Computed values

| compound | symmetry | method | remark | net moment [μB/atom] |
|---|---|---|---|---|
| In₂NbMoS₄ | Pmm2 | rev-vdW-DF2 | - | 0.0 |
| GeBrCl | Pm | optB86b-vdW | - | 0.0 |
| Mg₂Ir₃Ge | R3̄m | PBEsol | - | 0.0 |
| BeTiO₃ | Cc | r2SCAN | - | 0.0 |
| ZnSnAs2 | P-4m2 | r2SCAN | - | 0.0 |
| Ca₂Mg₂ZrN₄ | R3̄m | PBEsol | - | 0.0 |
| Na₂W₂O₇ | P1̄ | r2SCAN+rVV10 | - | 0.0 |
| Sn₂Sb₂Te₅ | P3̄m1 | r2SCAN+rVV10 | - | 0.0 |
| BaLaAgBr₆ | P6̄ | r2SCAN+rVV10 | - | 0.0 |
| CaIn7Ga | Fmm2 | r2SCAN | - | 0.0 |
| AuBe₂ | Fd3̄m | r2SCAN | - | 0.0 |
| SrZnAsH | P3m1 | HSE06 | - | 0.0 |
| FeInN₂ | Pna2₁ | r2SCAN | - | 0.0 |
| Ca₂Pb | P6₃/mmc | r2SCAN | - | 0.0 |
| SrTiCl₆ | R3 | r2SCAN+rVV10 | - | 0.0 |
| Sb₃S₄Cl | P2₁/m | r2SCAN+rVV10 | - | 0.0 |
| β-ScO(OH) | - | r2SCAN+rVV10 | - | 0.0 |
| Ni6Si2B | P-62m | PBE | - | 0.0 |
| NaAl₂Ge | P4/nmm | r2SCAN | - | 0.0 |
| Rh₂IrPt₄Cu₂ | I4mm | r2SCAN+rVV10 | - | 0.0 |
| NiSbSe | P213 | r2SCAN+rVV10 | - | 0.0 |
| TaTc2Be | Fm-3m | r2SCAN | - | 0.0 |
| Li5CdO3 | C2/m | r2SCAN | - | 0.0 |
| HgBr | I4/mmm | r2SCAN+D4 | - | 0.0 |
| K₃MoO₃F₃ | R3 | r2SCAN | - | 0.0 |
| YNiB₄ | Cmmm | LDA | - | 0.0 |
| K2ZrO3 | C2/m | r2SCAN | - | 0.0 |
| Ag₂Se | Cmcm | HSE06 | - | 0.0 |
| LiGaTiO₄ | P4₁22 | r2SCAN | - | 0.0 |
| TbZrS₂ | R3̄m | r2SCAN | 4f moments left out | 0.0 |
| SrRh₃Ga₂ | P6/mmm | r2SCAN | - | 0.0 |
| Sr₂(BH₄)I₃ | P3m1 | LDA | - | 0.0 |